monoclinic hafnium oxide (P2₁/c, No. 14), Ta in an interstitial position (Taᵢ), net spin 1 μB at charge -2 and 0 μB at charge -3 by HSE06 (remark: one charge is never the lowest (negative U); such energies were too low in their lab check) → vertical optical ionization energy, electron to the conduction band, initial charge state -3 0.90 eV
aluminum nitride, substitutional Zr impurity at the Al site (Zr_Al), net spin 1 μB at charge 0 and 2 μB at charge -1 by r2SCAN (remark: such energies were too low in their lab check) → vertical optical ionization energy, electron to the conduction band, initial charge state -1 1.00 eV, vertical luminescence energy for valence-band hole capture, initial defect charge -1 3.90 eV
beta-Si3N4 (P63/m), interstitial H, net spin 0 μB at charge +1 and 1 μB at charge 0, in a metastable form at charge 0 by r2SCAN (remark: one charge is never the lowest (negative U); such energies were too low in their lab check) → vertical optical ionization energy, electron to the conduction band, initial charge state 0 2.22 eV, vertical luminescence energy for valence-band hole capture, initial defect charge 0 2.77 eV
monoclinic zirconia, substitutional Rh impurity at the Zr site (Rh_Zr), net spin 3 μB at charge +2 and 2 μB at charge +1 by DD-r2SCAN (remark: the same atoms are lower as another defect; the host also self-traps holes; such values missed their lab check) → vertical photoionization energy for hole emission from charge state +2 2.04 eV
HfZrO4 (Pc), vacancy of O, on the O site with 2 Hf + 2 Zr neighbours at a mean 2.19 Å, net spin 0 μB at charge 0 and 1 μB at charge -1, in a metastable form at charge 0 by HISS (remark: such values missed their lab check) → vertical optical ionization energy, electron to the conduction band, initial charge state -1 1.61 eV
alpha-quartz silica (P3₂21, No. 154), H in an interstitial position next to H in an interstitial position (Hᵢ–Hᵢ), net spin 1 μB at charge -1 and 0 μB at charge -2 by HSE06 (remark: one charge is never the lowest (negative U); the pair isn't bound at some charges; such energies were too low in their lab check) → vertical optical ionization energy, electron to the conduction band, initial charge state -2 4.46 eV, vertical luminescence energy for valence-band hole capture, initial defect charge -2 3.36 eV
rutile titanium dioxide (P4₂/mnm, No. 136), substitutional Ag impurity at the Ti site (Ag_Ti), net spin 0 μB at charge -1 and 1 μB at charge -2, in a metastable form at charge -2 by r2SCAN (remark: the spin is unsure; a lower electronic state was found; depends on the cell's size; the host also self-traps holes; such energies were too low in their lab check) → vertical photoionization energy for hole emission from charge state -1 1.55 eV
beta-Ga2O3 (C2/m), N on O's site, on the O site with 3 Ga neighbours at a mean 1.87 Å, net spin 1 μB at charge +2 and 0 μB at charge +1, in a metastable form at charge +2 by HSE06 (remark: one charge would lose its carrier to a band; the host also self-traps holes; such energies were too low in their lab check) → vertical photoionization energy for hole emission from charge state +2 1.29 eV
indium phosphide, P-site vacancy (V_P), net spin 1 μB at charge 0 and 0 μB at charge -1 by r2SCAN (remark: one charge is never the lowest (negative U); such energies were too low in their lab check) → vertical optical ionization energy, electron to the conduction band, initial charge state -1 0.64 eV, vertical luminescence energy for valence-band hole capture, initial defect charge -1 0.39 eV
gallium nitride, substitutional Nb impurity at the Ga site (Nb_Ga), net spin 1 μB at charge +1 and 2 μB at charge 0 by HSE06 (remark: such energies were too low in their lab check) → vertical optical ionization energy, electron to the conduction band, initial charge state 0 0.81 eV, vertical luminescence energy for valence-band hole capture, initial defect charge 0 2.40 eV
silicon, divacancy (V2) (V_Si–V_Si), net spin 1 μB at charge -1 and 0 μB at charge -2 by r2SCAN (remark: the spin is unsure; may be a broken-symmetry spin state; such energies were too low in their lab check) → vertical optical ionization energy, electron to the conduction band, initial charge state -2 0.18 eV, vertical luminescence energy for valence-band hole capture, initial defect charge -2 0.60 eV
alpha-alumina, substitutional P impurity at the Al site (P_Al), net spin 0 μB at charge 0 and 1 μB at charge -1 by HISS (remark: such values missed their lab check) → vertical optical ionization energy, electron to the conduction band, initial charge state -1 5.35 eV, vertical luminescence energy for valence-band hole capture, initial defect charge -1 4.09 eV
germanium, H in an interstitial position next to a substitutional Sn impurity (Hᵢ–Sn_Ge), net spin 0 μB at charge +1 and 1 μB at charge 0, in a metastable form at charge 0 by HSE06 (remark: one charge is never the lowest (negative U); the pair isn't bound at some charges; depends on the cell's size; such energies were too low in their lab check) → vertical optical ionization energy, electron to the conduction band, initial charge state 0 0.10 eV, vertical luminescence energy for valence-band hole capture, initial defect charge 0 0.69 eV
IGZO (P2/m, No. 10), O-site vacancy next to a substitutional Hf impurity at the In site (V_O–Hf_In), with its cations ordered, on the In site with 6 O neighbours at a mean 2.19 Å and the O site with 1 Ga + 3 In neighbours at a mean 2.15 Å, net spin 1 μB at charge +2 and 0 μB at charge +1, in a metastable form at charge +1 by DD-r2SCAN (remark: one charge is never the lowest (negative U); the pair isn't bound at some charges; such values missed their lab check) → vertical optical ionization energy, electron to the conduction band, initial charge state +1 2.02 eV, vertical luminescence energy for valence-band hole capture, initial defect charge +1 2.07 eV
bixbyite In2O3 (Ia-3), vacancy of O next to interstitial H, net spin 0 μB at charge +3 and 1 μB at charge +2 by HSE06 (remark: one charge is never the lowest (negative U); the pair isn't bound at some charges; such energies were too low in their lab check) → vertical optical ionization energy, electron to the conduction band, initial charge state +2 0.85 eV
4H-SiC (P63mc), P on C's site next to a vacancy of Si, on the hexagonal site of Si and the quasi-cubic site of C, net spin 0 μB at charge -1 and 1 μB at charge -2, in a metastable form at charge -2 by HSE06 (remark: the same atoms are lower as another defect; such energies were too low in their lab check) → vertical optical ionization energy, electron to the conduction band, initial charge state -2 1.04 eV, vertical luminescence energy for valence-band hole capture, initial defect charge -2 2.10 eV